Calculated properties

Cu(100) with adsorbed HfCl4 and no other surface species or termination layer (intact molecule, surface coverage 0.99 nm^-2) was studied in r2SCAN+rVV10, where its shortest bond from adsorbate Hf to surface Cu equals 2.42 Å, its shortest bond from adsorbate Cl to surface Cu equals 2.42 Å and its largest change in Hf-Cl bond length on adsorption equals 0.148 Å.